Simulation summary

Q: What does PBE+D3(BJ) give for trigonal AuBSe2 (P3m1) (-4.5% biaxial (0001) strain at constant perpendicular cell length)?
A: The mean nearest-neighbour (NN) spacing is 2.210 Å, the min. B–1NN distance is 1.971 Å and the longest B bond length in the first coordination shell is 1.975 Å.

Q: What does r2SCAN give for a two-dimensional crystal of YGe2SbS5?
A: The mean nearest-neighbour (NN) spacing is 2.680 Å, the z_max − z_min of the atomic positions is 12.50 Å, the a is 3.911 Å and the average distance from the Y site to its 6 nearest neighbors is 2.752 Å.

Task: estimate the PBE result for monoclinic TaVO5 (P21/m) (+3.38% shear, axes [010] and [001]).
Answer: mean nearest-neighbour (NN) spacing 1.794 Å, min. O–1NN distance 1.604 Å and longest O bond length in the first coordination shell 2.016 Å

Q: What does PBE give for a two-dimensional crystal of tin selenide (SnSe)?
A: The mean nearest-neighbour (NN) spacing is 2.861 Å, the z_max − z_min of the atomic positions is 2.480 Å, the a is 5.157 Å and the average distance from the Se site to its 4 nearest neighbors is 2.861 Å.

Task: estimate the r2SCAN result for CdTiO3 (Pm-3m) (on the lattice of CdZrO3).
Answer: mean nearest-neighbour (NN) spacing 2.222 Å and average distance from the Ti site to its 6 nearest neighbors 2.052 Å

Q: What does PBE give for HfSiC2 (P3m1) (+3% biaxial strain in the (0001) plane, other dimensions held)?
A: The mean nearest-neighbour (NN) spacing is 2.024 Å, the min. Si–1NN distance is 1.905 Å and the longest Si bond length in the first coordination shell is 2.066 Å.

Task: estimate the PBE result for NiCuAl4 (P4/mmm) (on the lattice of PtCuAl4).
Answer: mean nearest-neighbour (NN) spacing 2.537 Å and average distance from the Ni site to its 10 nearest neighbors 2.599 Å

Q: What does PBEsol give for a two-dimensional crystal of PbCdBr4 (biaxial strain ε∥ = -0.5%)?
A: The mean nearest-neighbour (NN) spacing is 2.816 Å, the z_max − z_min of the atomic positions is 3.324 Å, the min. Br–1NN distance is 2.769 Å and the longest Br bond length in the first coordination shell is 3.010 Å.

Task: estimate the rev-vdW-DF2 result for orthorhombic AgAu3C8 (Amm2) (lattice parameters set to AgAu3O8 values).
Answer: mean nearest-neighbour (NN) spacing 1.708 Å and avg. 1NN shell distance (C site) 1.762 Å

Task: estimate the PBE result for rhombohedral YSc2In2N5 (R3m) (uniaxially strained by +1.5% along [1-100], zero transverse strain).
Answer: mean nearest-neighbour (NN) spacing 2.326 Å, min. Y–1NN distance 2.380 Å and longest Y bond length in the first coordination shell 2.405 Å

Task: estimate the PBE result for orthorhombic Ti4GaAl3 (Pmmm) (+1.5% biaxial (010) strain at constant perpendicular cell length).
Answer: mean nearest-neighbour (NN) spacing 2.818 Å, min. Ga–1NN distance 2.819 Å and longest Ga bond length in the first coordination shell 2.867 Å

Task: estimate the PBEsol result for cristobalite-type germanium dioxide (P41212) (remark: doubtful).
Answer: mean nearest-neighbour (NN) spacing 1.753 Å, c-axis lattice parameter 7.185 Å and average distance from the Ge site to its 4 nearest neighbors 1.754 Å
Experimentally, GeO2 (P41212) has a = 4.99, c = 7.06 Å (α-cristobalite type).